Computed values

Crystal & Symmetry & Case & Theory & Remark & 900 K Seebeck coefficient when doped to 1e+18 carriers per cubic centimeter [uV/K] & 900 K Seebeck coefficient when doped to 1e+19 carriers per cubic centimeter [uV/K] & 900 K Seebeck coefficient when doped to 1e+20 carriers per cubic centimeter [uV/K] & 900 K Seebeck coefficient when doped to 1e+21 carriers per cubic centimeter [uV/K] \\
\hline
rhombohedral calcium hafnium oxide (CaHfO$_3$) & R$\bar{3}$, rhombohedral & electron transport & HSE06+SOC & - & -675 & -479 & -302 & -190 \\
Ba2Te3 & P-1 & holes & HSE06+SOC & - & 738 & 546 & 350 & 167 \\
rhombohedral BaGe$_7$P$_{12}$ & R$\bar{3}$, rhombohedral & hole-type charge carriers & r2SCAN+SOC & The undoped crystal's own electrons and holes change the coefficient by 10 μV/K or more up to 10¹⁸ per cm³ at 900 K, and the second set's often at heavier doping and lower temperature too. Those values hang on the gap, and on giving electrons and holes the same relaxation time. r2SCAN usually makes a gap too narrow. HSE06 gives these bands a gap of 1.62 eV & 670 & 497 & 303 & 128 \\
monoclinic Hf$_2$TiPd$_4$As$_4$ & Pm, monoclinic & electron transport & HSE06+SOC & - & 13 & 12 & 2 & -48 \\
monoclinic Ca$_2$LaSbO$_6$ & P2$_1$/c, monoclinic & electron transport & r2SCAN+SOC & - & -686 & -489 & -300 & -148 \\
monoclinic CuBSeS & Cc, monoclinic & hole-type charge carriers & r2SCAN+SOC & - & 668 & 470 & 284 & 142 \\
rhombohedral RbHoSe$_2$ & R$\bar{3}$m, rhombohedral & hole-type charge carriers & r2SCAN+SOC & - & 626 & 429 & 241 & 104 \\
rhombohedral K$_4$CdBr$_6$ & R$\bar{3}$c, rhombohedral & hole-type charge carriers & r2SCAN+SOC & The holes are so heavy that they may hop rather than move in bands, which the calculation assumes & 829 & 631 & 432 & 234 \\